compound  system  method  remark  result
dissociation of MnO2F into MnOF and O in the gas phase  -  r2SCAN-D4//ωB97X-D3(BJ)  not checked against measurements; a ground state's spin is unsure  bond dissociation energy D_0 4.72 eV
gas-phase reaction Ru(CH2CHCH2)2(cod) → Ru(cyclo[CH2CH2CHCHCH2CHCHCH])(CH2CHCH2) + CH3CHCH2  cod: 1,5-cyclooctadiene  PBE0-D3(BJ)  -  size of the transition state's single imaginary frequency 1699 1/cm; breaking C-H bond distance at the TS 1.473 Å; breaking Ru-C bond distance at the TS 2.251 Å; carbon-hydrogen distance in the activated complex (bond being formed) 1.608 Å
reaction [Pt(OH)4(H2O)2] + Cl⁻ + H⁺ ⇌ [PtCl(OH)3(H2O)2] + H2O in aqueous solution  -  PBE0-D3(BJ)/SMD//B3LYP-D4 with 12 explicit outer waters  not checked against measurements, and ωB97M-V/SMD's mean absolute error on binding constants is 1.8 log units  log10(K_eq) at T = 25 °C 6.1
clean (100) surface of TiN  inhibitor layer of 1,2-ethanedithiol (bound by ethanedithiol → C2H5S2* + ½ H2), 1.78 nm² surface unit cell, packing density 0.6 molecules/nm²  r2SCAN+rVV10  -  electron work function 3.12 eV
m-zirconium(IV) oxide  zirconium-site rhenium (ReZr), lowest-energy structure taken separately for each charge  HSE06 hybrid DFT  not checked against measurements  V_rel (q = 0) -1.0 Å^3
bare RuAl (110) substrate  Cl atom (in ClSi; bonded to Si) of reacted SiH2Cl2 (split into ClSi (on Ru), 2 × H (on Ru) and Cl (on Al and Ru)), at a coverage of 1.00/nm²  PBEsol ΔSCF on r2SCAN+rVV10 geometries  its lab check passed, but had no case like this; other products may be lower  Cl 2p3/2 BE (vs. E_F, one-point calibration to experiment) 199.17 eV
amorphous phase of In-Ga-Zn-O with 1:2:1 cation stoichiometry  O atom (bonded to 1 In, 1 Ga and 1 Zn; 3.39 Å from the defect) at an O vacancy (charge 0; the missing O was bonded to 2 Ga and 1 Zn; nearest metals Ga at 1.5 Å, Ga at 1.6 Å, Zn at 2.1 Å, Zn at 3.4 Å and Ga at 3.5 Å)  r2SCAN meta-GGA  such values missed their lab check; a learned potential made the glass  NQCC C_Q for ¹⁷O 4.95 MHz; EFG asymmetry parameter η 0.77
the reaction Al(acac)(CH3)2* → Al(CH3)2* + acac* on Al/Rh-terminated RhAl(110)  acac: acetylacetonate  harmonic transition-state theory on RPBE//rev-vdW-DF2  only an estimate, as no saddle converged  log10 of the reverse rate constant in s⁻¹ at 300 °C, per site at unit coverages 10.6; log10 of the reactive sticking coefficient at 300 °C -19.8